Simulation summary

| Formula | Symmetry | Case | Functional | Remark | Result |
|---|---|---|---|---|---|
| gaseous CH2I | - | name: iodomethyl radical | ωB97X-D3(BJ) | - | C-H distance (center to ligand) 1.079 Å; C-I distance 2.025 Å; H-C-H angle 123 degrees; H-C-I angle 119 degrees |
| breaking of the Si–O bond by an aqueous F⁻ ion in a SiF₃-OSi(NH₂)₃ cluster representing silicon oxynitride | - | plus 3 explicit H2O, etchant conc. 1 M, proceeding associatively | LC-ωPBE-D3(BJ)/SMD//B3LYP-D4 | this method missed its lab check | Gibbs energy of the reactant complex relative to the separated reactants (25 °C) 41.6 kJ/mol; Gibbs energy of the first intermediate relative to the separated reactants (adduct, 25 °C) -19.8 kJ/mol; Gibbs energy of the second transition state relative to the separated reactants (Si-O forms, 25 °C) 10.2 kJ/mol; Gibbs energy of the second intermediate relative to the separated reactants (adduct, 25 °C) -9.7 kJ/mol; Gibbs energy of the third transition state relative to the separated reactants (H transfer, 25 °C) -10.0 kJ/mol; Gibbs energy of the third intermediate relative to the separated reactants (adduct, 25 °C) -29.3 kJ/mol |
| amorphous In-Ga-Zn oxide (In:Ga:Zn = 1:3:2) | - | O atom (neighbours Ga at 1.85 Å (which has 4 O), Ga at 1.94 Å (4 O), Ga at 1.98 Å (4 O); 2.43 Å from the defect) at an O vacancy (charge +2; the missing O was bonded to 2 In and 1 Ga; nearest metals Ga at 2.0 Å, Ga at 2.4 Å, In at 2.4 Å, In at 3.0 Å and Ga at 3.0 Å) | LAK on r2SCAN geometries | such values missed their lab check; a learned potential made the glass; includes a lasting rearrangement of the glass | quadrupole coupling C_Q of ¹⁷O 4.74 MHz; field-gradient asymmetry η 0.17 |
| baddeleyite-type HfO₂ | - | Hᵢ-Nᵢ associate, charge +2, atom: N with 1 H at 1.03 Å, 2 O at 1.44 to 1.45 Å and 3 Hf at 2.45 to 2.93 Å, part of the defect | HSE06 ΔSCF on r2SCAN geometries | such values missed their lab check | core-level N 1s binding-energy shift (relative to N on O's site at charge -1) 7.97 eV |
| InGaZnO4 (R3m) with W on 11.1% of the Zn sites (1.4×10²¹ cm⁻³) | - | crystal with Ga and Zn in separate layers, periodic array of neutral dopants, at the undoped r2SCAN lattice, site symmetry m, no spin-orbit coupling | LAK on r2SCAN geometries | not checked against measurements | Fermi level above the conduction band edge (undoped host with as many electrons in jellium) 1.854 eV |
| clean Ru(0001) | - | reaction [C6H17N2Si]* + Ru(dmpd)2 → dmpd* + [C6H17N2Si]Ru(dmpd)* (Ru(dmpd)2 = bis(2,4-dimethylpentadienyl)ruthenium) at a full inhibitor layer of bis(dimethylamino)dimethylsilane (bound by SiMe2(NMe2)2 → SiC6H17N2* + ½ H2; 1.9 per nm²), in-plane cell area 1.57 nm², pressure of the gas 10 Pa | transition-state theory on rev-vdW-DF2//r2SCAN+rVV10 | not checked against measurements; from a constrained structure, not a true saddle; with estimated vibrations | log10 of the rate constant of the reaction from the adsorbed state in s⁻¹ (250 °C) -21.0 |
| amorphous Si₃N₄ with 4.3×10¹⁴ cm⁻² NH₂ and 4.3×10¹⁴ cm⁻² NH | - | reaction N-H* + Ru(EtCp)(dmpd) → N-Ru(EtCp)* + Hdmpd (Ru(EtCp)(dmpd) = (2,4-dimethylpentadienyl)(ethylcyclopentadienyl)ruthenium) at a full inhibitor layer of acetylacetone (enol) (bound by Hacac + NH2* → C5H7O2* + NH3; 3.4 per nm²), less one molecule per cell,, lateral cell area: 1.16 nm² | HSE06-D3(BJ)//r2SCAN+rVV10 | not checked against measurements; its edge-sharing tetrahedra may be unusually reactive; one patch of a glass that a learned potential made; the separated products may be too high; the slab has a lower form | reaction energy (from the separated reactants to the separated products) 1.75 eV |
| amorphous 2:1:1 indium-gallium-zinc oxide | - | O atom (bonded to 2 In and 1 Ga; 3.05 Å from the defect) at interstitial H (charge +1; as a hydroxyl; nearest metals In at 2.7 Å, In at 2.7 Å, In at 2.8 Å, In at 3.2 Å and Ga at 3.4 Å) | LAK on r2SCAN geometries | such values missed their lab check; a learned potential made the glass | quadrupole coupling C_Q of ¹⁷O 3.99 MHz |
| α-Ga2O3 | R-3c | Ag on Ga's site, with the pure elements as reservoirs | HSE06 | not checked against measurements | formation energy with Fermi level at valence band top (charge -2) 12.29 eV |
| wurtzite AlN in which Zn replaces 8.33% of the cations and O replaces 8.33% of the anions | - | 0 GPa, Al₄₄Zn₄N₄₄O₄ quasirandom supercell, single configuration | HSE06 | this method missed its lab check | computed band gap (counting any defect levels) 4.86 eV |
| 4H-SiC | P6₃mc | B_Si-V_C associate, 4H phase, +1 charge state, C_3v configuration | RPBE at r2SCAN's lattice | - | mean distance from B to 3 C neighbours (for the defect's B) 1.632 Å |
| an isolated pair of neutral B and Ca atoms | - | lowest electronic state found, classical scattering by the repulsive part of the potential, by centre-of-mass energy | scalar-relativistic CCSD(T) | not checked against measurements | momentum-transfer cross section (at 100 eV) 2.01 Å²; momentum-transfer cross section (at 300 eV) 1.05 Å²; momentum-transfer cross section (at 1000 eV) 0.410 Å²; momentum-transfer cross section (at 3000 eV) 0.155 Å² |
| a-Si₂N₂O surface with 1.7 NH₂ nm⁻², 3.4 OH nm⁻² and 3.4 NH nm⁻² | - | tetrakis(ethylmethylamido)hafnium adsorbed, in-plane cell area 1.18 nm², pressure of the gas 10 Pa | transition-state theory on optB88-vdW//r2SCAN+rVV10 | not checked against measurements; crowded by its periodic images; one patch of a glass that a learned potential made; the slab has a lower form | log10 of the equilibrium fractional coverage by the intact molecule, ignoring reactions (250 °C) -4.1 |
| gaseous GaF3(PMe3) | - | name: trifluoro(trimethylphosphine)gallium | binary-encounter-Bethe (BEB) theory on Hartree-Fock orbitals with an ωB97M-V threshold | not checked against measurements | electron-impact ionization rate coefficient (Maxwellian electrons, kT = 2 eV) 1.1e-16 m³/s; electron-impact ionization rate coefficient (Maxwellian electrons, kT = 3 eV) 1.2e-15 m³/s; electron-impact ionization rate coefficient (Maxwellian electrons, kT = 5 eV) 1.1e-14 m³/s; electron-impact ionization rate coefficient (Maxwellian electrons, kT = 10 eV) 7.8e-14 m³/s |
| wurtzite GaN with La on 8.33% of the cation sites | - | (0001) film at -3% biaxial strain, one quasi-random Ga44La4N48 cell, single domain | r2SCAN+rVV10 | - | clamped-ion piezoelectric constant e33 -1.05 C/m²; internal-strain part of the piezoelectric constant e33 1.57 C/m²; clamped-ion elastic constant C33 455 GPa |
| amorphous 3:1:2 indium-gallium-zinc oxide | - | metal with a share of the trapped electrons at interstitial H (charge -1; with two electrons trapped on metals) | LAK on r2SCAN geometries | such values missed their lab check, which had only other elements; a learned potential made the glass; most sites may ionize in a larger cell; some sites aren't minima in HSE06; some sites include a lasting rearrangement of the glass; most sites are probably less stable than at charge +1 | size of the quadrupole coupling C_Q of ¹¹⁵In (mean over the 6 sites where it's bonded to 5 O) 166 MHz |